First-principles data

Within HSE06, Yb2Ge2O7 (Fd-3m) is found to have a computed smallest direct gap of 4.72 eV.

Within r²SCAN+rVV10, C4H6N4O4 (P-1) is found to have a computed smallest direct gap of 3.37 eV.

Sr2InIO6 (C2/m) was studied in r²SCAN, where its computed smallest direct gap equals 2.16 eV and its computed Eg (with SOC) equals 1.36 eV.

radium yttrium palladium oxide (RaY2PdO5) (P4/mbm) was studied in HSE06, where its computed smallest direct gap equals 3.94 eV, its computed Eg (with SOC) equals 3.80 eV and its computed SOC-corrected minimum direct gap equals 3.94 eV.

thallium uranium tantalum oxide (Tl2U3TaO12) (P-1) was studied in HSE06, where its computed smallest direct gap equals 2.88 eV.

Within HSE06, potassium lead zirconium oxide (K2PbZr3O8) (R3m) is found to have a computed smallest direct gap of 5.00 eV, a computed Eg (with SOC) of 4.63 eV and a computed SOC-corrected minimum direct gap of 4.69 eV.

Within HSE06, Na2HfI6 (R-3) is found to have a computed smallest direct gap of 3.12 eV, a computed Eg (with SOC) of 2.73 eV and a computed SOC-corrected minimum direct gap of 2.77 eV.

Within HSE06, cesium potassium copper antimonide (Cs4KCuSb2) (R-3m) is found to have a computed smallest direct gap of 1.58 eV, a computed Eg (with SOC) of 1.24 eV and a computed SOC-corrected minimum direct gap of 1.43 eV.